formula & symmetry & method & remark & mixing enthalpy with respect to C2/m Fe₂Co₅Ni₅ and C2/m Fe₂Co₅Pd₅ [meV atom⁻¹] \\
\hline
Co5 Fe2 Ni1 Pd4 & Cm & hybrid DFT (HSE06) & doubtful: it includes the strain energy of another functional's geometry & 11.05 \\